DFT results

Rb₃TaTe₄ [I4̄3m], (001) in-plane biaxial strain of +2.4%
functional: r2SCAN+rVV10
electron effective mass: 0.82 mₑ

TaNO [C2/m], +0.75% shear strain between [100] and [010]
functional: r2SCAN
remark: doubtful
electron effective mass: 1.19 mₑ

SnVS₂Se₂ [P3̄m1]
functional: LDA
enthalpy of formation: -0.56 eV per atom

Ti₂Si₂O₇ [C2/m], +0.75% uniaxial deformation along [010]
functional: MACE-MPA-0 (machine-learned potential)
strain energy Es: 0.197 meV per atom
stress along the uniaxial loading direction (positive for tension): 0.784 GPa

ordered Cd₀.₅Mg₀.₅O [I4̄2d]
functional: PBEsol
enthalpy of formation: -1.83 eV per atom

Co₃Ni [P6₃/mmc]
functional: SCAN+rVV10
remark: doubtful: the average over energy may be far from the value at the Fermi level itself, and can even change the other way
average DOS within approximately ±0.2 eV of the Fermi level: 0.534 states/eV per atom

SnHgZn₂S₄ [I4̄2m]
functional: r2SCAN
average volume per atom: 24.1 Å3/atom

CrRh [Pmma], +5.4% shear deformation between [010] and [001]
functional: PET-OMat-S (machine-learned potential)
strain energy Es: 9.773 meV per atom
tangential stress: 4.530 GPa

BaAl₂NbO₆ [I4̄2m]
functional: MACE-MPA-0 (machine-learned potential)
remark: without LO-TO splitting
highest Γ-point phonon frequency: 672 cm-1

Pb₂SnZnSe₄ [Pm]
functional: PBEsol
enthalpy of formation: -0.41 eV per atom

Sc₂Au₂Cd₃ [R3̄m], (0001) in-plane biaxial strain of -3.6%
functional: PET-MAD-S 1.6 (machine-learned potential)
strain energy Es: 29.54 meV per atom
half-trace of the in-plane stress tensor (compression negative): -6.762 GPa

IrNi₄ [Immm]
functional: PET-OMat-S (machine-learned potential)
average volume per atom: 11.6 Å3/atom

CuMn₂NbO₆ [R3]
functional: PBEsol
remark: doubtful: two programs disagree under PBEsol
hole eff. mass (directional harmonic avg.): 1.984 mₑ

UAs [Pm3̄m]
functional: r2SCAN+SOC
total magnetic moment per atom: 1.42 μ_B/atom

Cu7Pb [Fm-3m]
functional: PBEsol
average volume per atom: 13.2 Å3/atom

Pt₂NiAgCo₈ [P2/m]
functional: EAM (force field)
average volume per atom: 12.1 Å3/atom